Calculated properties

r²SCAN+U gives ZnCoO₃ [No. 15] a 11 component of the elastic stiffness tensor in Voigt notation of 226 GPa, a 12 component of the elastic stiffness tensor in Voigt notation of 131 GPa, a 13 component of the elastic stiffness tensor in Voigt notation of 110 GPa, a 22 component of the elastic stiffness tensor in Voigt notation of 319 GPa, a 23 component of the elastic stiffness tensor in Voigt notation of 135 GPa and a 33 component of the elastic stiffness tensor in Voigt notation of 316 GPa.

DFT (r2SCAN) gives LaMgPtAl [No. 12] an enthalpy of formation of -0.86 eV atom⁻¹.

DFT (r2SCAN) gives InCrZrS₃ [No. 63] a mean Bader atomic volume of indium of 25.7 Å^3, a mean Bader atomic volume of chromium of 12.7 Å^3, a mean Bader atomic volume of zirconium of 12.5 Å^3 and a mean Bader atomic volume of sulfur of 25.3 Å^3.

DFT (r2SCAN) predicts that Zr5Te4 [I4/m] has a bandwidth of hyperbolic dispersion of 0.00 eV and an average interband dielectric loss factor ε″ over the 800–2500 nm band of 30.